When Ga2BiAs (space group P-4m2) is calculated with TASK, the calculated band-gap energy is 0.00 eV. When Co4Al4GaGe (space group P-3m1) (superlattice, 1/1 stacking) is calculated with SevenNet-l3i5 (machine-learned potential), the G_VRH is 67.83 GPa, the Young's modulus E in the Hill approximation is 177.6 GPa, the stiffness matrix element C11 is 237.5 GPa, the stiffness matrix element C12 is 117.7 GPa, the stiffness matrix element C13 is 101.1 GPa and the stiffness matrix element C33 is 279.9 GPa. When Mg2La3Sn (space group Cmmm) is calculated with GGA-PBEsol, the cell parameter a is 5.229 Å, the lattice constant b is 15.70 Å, the unit-cell parameter c is 4.313 Å, the ρ is 5.478 g/cm3, the average distance from each atom to its closest neighbor is 3.352 Å and the average distance from Sn to its 12 nearest neighbors is 3.496 Å. When WRh2Ni (space group Amm2) is calculated with r²SCAN, the ΔH_f is -0.18 eV atom⁻¹. When CuNiAlB2 (space group Cmmm) (superlattice, 2/2 stacking) is calculated with r²SCAN, the ΔH_f is 0.01 eV atom⁻¹. We ran AM05 on K6OS2 (space group P-3m1) and found that its average electron effective mass is 0.34 m0. When Ba3Ca3S5 (space group Cm) (superlattice, 1/1 stacking) is calculated with PET-OMAD-S (machine-learned potential), the ΔH_f is -1.89 eV atom⁻¹. When Sc2Os3Co (space group R-3m) is calculated with LDA, the N(E) within ~0.4 eV of E_F is 1.020 states/eV per atom and the largest local spin magnetic moment μ_spin is 0.023 μB. We ran SCAN on PdPtSi (space group P4/nmm) (1 + 1 superlattice) (remark: doubtful: it includes the strain energy of another functional's geometry) and found that its ΔH_f is -0.82 eV atom⁻¹. When MnRuP4 (space group P2/m) is calculated with PET-OMat-S (machine-learned potential), the cell volume per atom is 14.0 Å3/atom. We ran MACE-MPA-0 (machine-learned potential) on NaCaCl3 (space group R3c) and found that its compression modulus is 23 GPa. We ran LDA on VFeNiPt (space group P4/mmm) (superlattice, 1/1 stacking) (remark: doubtful) and found that its net magnetization is 0.21 μB/atom. When BaSrS6 (space group C2) (1 + 1 superlattice) is calculated with HSE06, the average distance from Ba to its 9 nearest neighbors is 3.307 Å and the average distance from Sr to its 9 nearest neighbors is 3.222 Å. When NbSeSH (space group R3m) (superlattice, 1/1 stacking) is calculated with rev-vdW-DF2, the calculated band-gap energy is 1.39 eV. We ran r²SCAN on HfZrNb4N2 (space group P21/m) (superlattice, 2/2 stacking) and found that its N(E) within ~0.4 eV of E_F is 0.758 states/eV per atom. When Gd2VAsO8 (space group I-4m2) (superlattice, 1/1 stacking) is calculated with PET-OMat-S (machine-learned potential), the cell volume per atom is 14.1 Å3/atom. When Y4AgAuMg2 (space group P4/nmm) (2 + 2 superlattice) is calculated with r²SCAN, the cell volume per atom is 25.1 Å3/atom. When HfTiRhAu3 (space group P4mm) (superlattice, 2/2 stacking) is calculated with r²SCAN, the N(E) within ~0.4 eV of E_F is 0.521 states/eV per atom. We ran r²SCAN on LaCePt8 (space group P4/nmm) (2 + 2 superlattice) and found that its cell volume per atom is 18.9 Å3/atom. We ran GGA-PBEsol on BaSrNi2Sn2 (space group P21/m) (2 + 2 superlattice) and found that its cell volume per atom is 25.0 Å3/atom. We ran LDA on TaCo2Al (space group Fm-3m) (remark: doubtful) and found that its longitudinal wave velocity of the polycrystalline aggregate is 5.265 km/s, its isotropic aggregate V_S is 2.235 km/s and its Debye temperature Θ_D from the average sound velocity is 325.1 K. When CoNi2InSb (space group P-6m2) is calculated with r²SCAN (remark: doubtful: it includes the strain energy of another functional's geometry), the ΔH_f is -0.01 eV atom⁻¹. When SbNbO4 (space group Cmc21) is calculated with MS0 (remark: doubtful: it includes the strain energy of another functional's geometry), the ΔH_f is -2.23 eV atom⁻¹. We ran HSE06+D3(BJ) on Hf4S2Se5Te (space group P3m1) and found that its calculated band-gap energy is 0.00 eV.